At the DFT-PBEsol level, a (010) slab of FeNiB2 (Pmc2_1) (11.7 Å film) (remark: doubtful) shows a work function of 5.24 eV.
According to DFT-PBE, a (110) film of NiZn (about 8 Å thick, with Pt for the outermost Zn) has a work function of 5.39 eV.
At the RPBE level, a (010) slab of HfMoAs4 (Cm) (10.1 Å film) shows a work function of 4.31 eV.
At the DFT-PBEsol level, a (11-20) slab of CuCrSe2 (R3m) (5.5 Å film) shows a work function of 4.96 eV.
According to DFT (r2SCAN), a (100) slab of Nb2CN (Imm2) (8.9 Å film) has a work function of 4.02 eV.
According to PBE+D3(BJ), a sheet of Fe2AsI (P4mm) (4 layers) (remark: doubtful) has a work function of 5.13 eV.
At the DFT-PBE level, a (010) slab of PdNiSi2 (Pmn2_1) (10.7 Å film) shows a work function of 4.72 eV.
According to DFT (LDA), a (010) slab of ZrP2 (Pnma) (5.2 Å film) has a work function of 4.47 eV.
According to PBE+D4, a sheet of SbGaSe2Te (R3m) (2 layers) (remark: doubtful) has a work function of 4.25 eV.
At the revPBE level, a (100) slab of FeB-type TiSi (13.1 Å film) shows a work function of 2.80 eV.
According to DFT-PBE, a sheet of ZrSnS2Se2 has a work function of 6.21 eV.
At the DFT-PBE level, a (110) film of NbC (about 13 Å thick, with W for the outermost Nb) shows a work function of 4.75 eV.
At the DFT-PBEsol level, the (100) surface of RuNiSi2 (P21) (9.1 Å film) shows a work function of 4.53 eV.
According to DFT-PBEsol, Bi substituting for Sn in a sheet of SnPS3 (1 in 6) has a work function of 4.50 eV.
At the DFT (r2SCAN) level, the (110) surface of CoCu2Ti (P4mm) (6.4 Å film) shows a work function of 4.70 eV.
At the DFT-PBEsol level, a (110) slab of W2MoSi6 (Fmmm) (7.8 Å film) shows a work function of 4.88 eV.
At the DFT-PBEsol level, a neutral Se-on-Sb antisite (next to 3 Se and 3 Te) in a sheet of BiSb3Se3Te3 (20-atom cell) (remark: doubtful) shows a work function of 5.27 eV.
According to DFT (LDA), a (010) slab of Ca2PtZn (Amm2) (8.5 Å film) has a work function of 3.21 eV.
At the DFT-PBEsol level, a (11-20) slab of CoCu (P-6m2) (4.9 Å film) shows a work function of 4.54 eV.
According to DFT-PBE, the (11-20) surface of MoP (P-6m2) (8.1 Å film) has a work function of 4.54 eV.
At the WC level, a (110) slab of Hf2RuNi (P4/mmm) (8.9 Å film) shows a work function of 3.79 eV.
According to DFT-PBE, a (110) film of LiPd2Sn (about 9 Å thick) has a work function of 4.25 eV.
According to DFT-PBEsol, a neutral Sb vacancy (next to 6 Te) in a sheet of Sb2SeTe2 (35-atom cell) (remark: doubtful) has a work function of 5.45 eV.
At the revPBE level, a sheet of YCI shows a work function of 4.34 eV.
According to DFT-PBEsol, a (11-20) slab of MnFeNi (P3m1) (6.1 Å film) (remark: doubtful) has a work function of 4.54 eV.
At the DFT-PBEsol level, a (110) film of Fe (about 10 Å thick, with Ru for the outermost Fe) shows a work function of 5.30 eV.
According to WC, a (001) slab of Co3Al4 (C2/m) (13.5 Å film) has a work function of 4.21 eV.
According to PW91, a (110) slab of ZrCu2Cd (Fm-3m) (4.5 Å film) has a work function of 4.14 eV.
According to DFT-PBEsol, a Te substitutional on Br in a sheet of Ca2CuO2Br2 (1 in 8) (remark: doubtful) has a work function of 5.69 eV.
According to DFT-PBE, a (100) slab of PtNiSi2 (Pmn2_1) (3.5 Å film) has a work function of 4.57 eV.
At the DFT-PBE level, a (111) film of Pt (about 9 Å thick, with Ru for the outermost Pt) shows a work function of 5.29 eV.
According to DFT-PBE, a (100) film of CaBGeP (about 8 Å thick (on the ordered crystal's own axes)) has a work function of 3.66 eV.